Calculated properties

At the HSE06+D3(BJ) level, WReS4 (P-6m2) (remark: doubtful: the run may have ended in a false, metastable or unconverged electronic or spin state; without LO-TO splitting) shows a highest phonon wavenumber at q = 0 (without LO–TO splitting) of 459 cm-1. According to MACE-MPA-0 (machine-learned potential), Mg3ZnS3Se (P3m1) (remark: without LO-TO splitting) has a highest phonon wavenumber at q = 0 (without LO–TO splitting) of 370 cm-1. At the rVV10 level, TiSnS2Se2 (Pm) (at 4 GPa) (remark: without LO-TO splitting) shows a highest phonon wavenumber at q = 0 (without LO–TO splitting) of 320 cm-1. According to GGA-PBEsol, MgCdZnMoO6 (R3) (remark: without LO-TO splitting) has a highest phonon wavenumber at q = 0 (without LO–TO splitting) of 784 cm-1.